HISS predicts that a pair made of substitutional Bi and substitutional Bi (Bi_Si–Bi_Si) in Si-I (μ_tot(q = +2) = 0 μB, μ_tot(q = +1) = 1 μB) (remark: one charge is never the lowest (negative U); the pair isn't bound at some charges) has a mass-weighted displacement ΔQ between the charge states (+2/+1) of 0.45 amu^½ Å and a largest displacement of an atom between the charge states (+2/+1) of 0.02 Å.
HISS gives vanadium (V, which isn't a vacancy) on Si's site next to a vacancy of C in 4H-SiC [P63mc] (on the hexagonal site of C and the hexagonal site of Si, net spin 0 μB at charge -1 and 1 μB at charge -2, in a metastable form at charge -2) a mass-weighted displacement ΔQ between the charge states (-1/-2) of 0.95 amu^½ Å and a largest displacement of an atom between the charge states (-1/-2) of 0.10 Å.